low-density a-InGaZnO4 (ρ = 4.75 g/cm³), O atom (bonded to 1 In, 1 Ga and 1 Zn; 3.20 Å from the defect) at an O vacancy holding one H (charge +1; as H on metal; the missing O was bonded to 1 Ga and 3 Zn; nearest metals Ga at 1.7 Å, Zn at 2.0 Å, Zn at 2.3 Å, Zn at 2.6 Å and Ga at 3.8 Å) by HSE06 on r²SCAN geometries (remark: such values missed their lab check; a learned potential made the glass) -> ¹⁷O quadrupolar coupling constant C_Q 4.39 MHz
α-cristobalite SiO2(101) with 4.9 single silanols per nm², reaction O-H* + SiMe3Cl + NMe3 → O-SiMe3* + NMe3·HCl (first ligand exchange), 1.63 nm² cell by RPBE//r²SCAN+rVV10 (remark: r2SCAN+rVV10 missed its lab check on barriers; a lower path may exist; the relay never takes the proton) -> surface reaction barrier from the adsorbed reactant, E_act 1.33 eV, apparent barrier referenced to separated reactants 1.14 eV, reverse barrier from the adsorbed products 0.94 eV
non-crystalline HfO2 with 6.7 surface OH groups per square nanometer, reaction C3H9Si* + H2O → C3H10OSi + H* at a full inhibitor layer of (dimethylamino)trimethylsilane (bound by SiMe3(NMe2) + H* → SiC3H9* + C2H7N; 2.5 per nm²), lateral cell area: 1.19 nm² by optB88-vdW//r²SCAN+rVV10 (remark: r2SCAN+rVV10 missed its lab check on layers' densities and losses; one patch of a glass that a learned potential made) -> final-state energy with products adsorbed, relative to reactants at infinite separation -0.31 eV, reaction energy from the separated reactants to the separated products 0.56 eV, desorption energy E_des of the gas-phase product 0.86 eV
CH4* → CH3* + H* over Mo(110) with a CH3 precoverage of 5.3 per nm², simulation cell of 1.12 nm² in the surface plane by optB88-vdW//rev-vdW-DF2 (remark: not checked against measurements) -> reaction energy for separately adsorbed reactants and products 0.05 eV
the reaction CH2CCC* → CH2C* + C2* on Ru(10-15) by harmonic transition-state theory on r²SCAN+rVV10//rev-vdW-DF2 (remark: the same calculation in rev-vdW-DF2 missed its lab check on barriers) -> log10 of the forward rate constant in s⁻¹ at 200 °C 3.9, log10 of the forward rate constant in s⁻¹ at 300 °C 5.5, log10 of the forward rate constant in s⁻¹ at 400 °C 6.7, log10 kb (s⁻¹ per site, unit coverages) at 300 °C -4.0
otherwise H-passivated Si(001)-2×1 surface, reaction AsH2C(CH3)3(g) → AsHC(CH3)3* + H* (dissociative adsorption) at neighbouring atoms of two dimers in one row (bare Si and bare Si), 2.36 nm² slab cell by rev-vdW-DF2//r²SCAN+rVV10 (remark: not checked against measurements) -> precursor-state adsorption energy before reaction (negative = bound) -1.24 eV, E_rxn (product vs. separated reactants) -2.79 eV